Calculated properties

(010) Al2Fe3 surface [Fdd2, #43], film thickness 12.3 Å / DFT-PBEsol (remark: doubtful: the cells may differ in a second way, such as a distortion that only some of them made, so their differences needn't come from the stated change) / magnetization M 1.18 μ_B/atom
AgAlS2 (silver aluminum sulfide) [Pna2_1, #33], (100) surface plane, film thickness 16.4 Å / DFT-PBEsol / ionization potential 5.99 eV
(010) V2TaN surface [C2/m, #12], film thickness 8.7 Å / TM (remark: doubtful: it includes the strain energy of another functional's geometry) / surface energy σ 2.71 J m-2
(100) MgBaO2 surface [P4/nmm, #129], film thickness 5.9 Å / DFT-PBEsol / ionization potential 4.03 eV
Cu2SrO3 [Cmmm, #65], cobalt substitutional on copper (Co_Cu), 25% Co substitution / DFT-r2SCAN (remark: doubtful: the cells may be in different spin or electronic states, so their differences needn't come from the stated change) / unit-cell edge length a 3.936 Å / b 11.58 Å / ⟨dNN⟩ (dopant site, 4-fold coordination) 1.919 Å
AlAg4La5 [P4/mmm, #123] / DFT-HSE06 / mean density of states in a window of roughly ±0.4 eV centred on EF 0.769 states/eV per atom
stannite ZnCu2SiTe4 [I-42m, #121], molybdenum substitutional on silicon (Mo_Si), 1/5 substitution / DFT-PBEsol / total magnetization of the cell 2 μ_B / largest local spin magnetic moment μ_spin 1.352 μ_B
Cu7Au [Fm-3m, #225], neutral gold vacancy (V_Au), 32-atom cell, Cu-rich growth conditions / DFT-HSE06 (remark: doubtful: it includes the strain energy of another functional's geometry) / formation enthalpy 1.14 eV
CaZrO3 (calcium zirconate) [Cmcm, #63], (010) surface plane, film thickness 15.5 Å / DFT (LDA) (remark: doubtful: it includes the strain energy of another functional's geometry) / surface energy σ 1.62 J m-2
AlOCl (aluminum oxychloride), neutral aluminum vacancy (V_Al) in a sheet, 24-atom supercell / DFT-r2SCAN / largest local spin magnetic moment μ_spin 0.913 μ_B
CdCaBaAs2 [Cmc2_1, #36] / r2SCAN+rVV10 / ΔHf -1.19 eV atom⁻¹
InCrO3 [R-3], (0001) surface, 9.4 Å film / r2SCAN+rVV10 (remark: doubtful: it includes the strain energy of another functional's geometry) / surface energy σ 1.49 J m-2
GaPtZr4 [I422, #97] / PET-OMat-S (machine-learned potential) / Hill-averaged shear modulus GH 27.23 GPa / E_VRH 75.41 GPa / elastic tensor component C11 149.3 GPa / elastic tensor component C12 99.31 GPa / elastic tensor component C13 84.84 GPa / elastic tensor component C33 147.5 GPa
PtSnTiS6 [R3, #146], nanosheet, 1L nanosheet / HSEsol / calculated lowest direct bandgap 2.032 eV / harmonic average of the effective mass of holes over crystal directions 0.418 m_0
ZnCuF5 [C2/c, #15], neutral zinc vacancy (V_Zn), 28-site supercell, all Δμ = 0 relative to the elemental phases / DFT-r2SCAN (remark: not the ground state) / formation enthalpy 8.75 eV
Fe2UB6 [Immm, #71], selenium substitutional on boron (Se_B) (3-fold site), 1/18 substitution / TM (remark: doubtful: it includes the strain energy of another functional's geometry) / substitution energy E_sub 5.31 eV